Calculated properties

Calculations on a (001)-oriented surface of orthorhombic CaLaFe<sub>2</sub>O<sub>6</sub> [Pmn2<sub>1</sub>] (2 O termination above O, from the bulk band edges) with HSE06 yield an ionization energy of 6.15 eV.

With r2SCAN, we obtain for a (111)-oriented surface of orthorhombic LiSCN [Pnma] (half a layer of N termination above C, from the bulk band edges) an ionization energy of 6.19 eV.